When the (P(Si)–Va(Si)) defect complex in 3C-SiC (space group F-43m, cubic) (3C polytype, charge -1, spin 1, about Cs symmetry, nucleus: Si with 4 C at 1.82 to 1.92 Å, 1.82 Å from the atom with the most spin, mean of 2 alike) is calculated with PBEsol on HSE06 geometries, the net spin on the atom (in its Voronoi cell) is 0.014 electrons. We ran hybrid DFT (HSE06) on the (Si(Hf)–W(Hf)) defect complex in baddeleyite-type HfO2 (charge -2, spin 1, about C1 symmetry, nucleus: Hf with 7 O at 2.07 to 2.22 Å, 3.16 Å from the atom with the most spin) (remark: may be spin-contaminated) and found that its net spin on the atom (in its Voronoi cell) is 0.001 electrons, its net s spin on the atom (in its PAW sphere) is 0.001 electrons and its net d spin on the atom (in its PAW sphere) is -0.001 electrons.